Simulation summary

Calculations on a rearranged form of hydroxylated tetragonal SrTiO3(001), SrO-ended, with OH that bridge two Sr and lattice OH, after replacing 6.6 OH per nm² by F (1.21 nm² cell) with r²SCAN+rVV10 yield a highest occupied state of the slab's upper half relative to the vacuum level of -6.39 eV and a CBM of the slab's upper half vs. vacuum of -3.77 eV.